Computed values

| compound | space group | method | remark | energy of mixing ΔE_mix (reference states: HfPtAl and ZrPtAl, both in space group P-62m) [meV atom⁻¹] |
|---|---|---|---|---|
| HfZr₂Pt₃Al₃ | #38 | GGA-PBEsol | doubtful: the cell and its end members may not have kept one structure | -0.559 |